First-principles data

r2SCAN+SOC predicts that a Pb atom occupying a Sb lattice site in hexagonal Ti4AuSbN2 (P-6m2) (1/4 substitution) has a density of states within about 0.4 eV of the Fermi level of 0.660 states/eV per atom.
HSE gives the monoclinic PtNi2Ag3O6(010) surface (C2/m) (thickness t = 9.0 Å) (remark: doubtful) a computed band gap of 0.41 eV.
HSE predicts that orthorhombic IrGe4 (Ccce) has a computed band gap of 0.00 eV.
r²SCAN predicts that neutral interstitial O in cubic Ra2LuSbO6 (Fm-3m) (supercell of 30 atoms) has a net spin moment of the cell of 2 μB and a largest spin moment on one atom of 1.238 μB.
PET-MAD-S 1.6 (machine-learned potential) predicts that orthorhombic Zr4Rh4InGa3 (Imm2) has a bulk modulus of 141 GPa.
r²SCAN predicts that a P atom occupying a N lattice site in cubic Ti3Ga2N (P4_132) (1/4 substitution) has a substitution energy of 1.87 eV.
rMS-RPBEl gives orthorhombic CsNaPtAs2 (Cmcm) a computed band gap of 0.88 eV.
HSEsol predicts that Au substituting for Ni in ZrNi2Si2 (I4/mmm) (1 in 10) has a density of states within about 0.4 eV of the Fermi level of 0.358 states/eV per atom.